Computed values

With PET-OMAD-S (machine-learned potential), we obtain for Ba3PbSe4 in Pm-3m (remark: doubtful: the cell and its end members may not have kept one structure) an energy of mixing from BaSe and PbSe in the Fm-3m structure of 13.25 meV/atom.